| Compound | Case | Theory | Remark | E_seg at the most stable segregation site, relative to an interstitial site in bulk Ti (negative if bound) [eV] |
|---|---|---|---|---|
| O in hcp Ti at the symmetric tilt grain boundary with boundary plane (10-12) and rotation axis [1-210] | Γ = 1/0.81 atoms/nm² | RPBE | the same calculation in r2SCAN missed its lab check | -0.09 |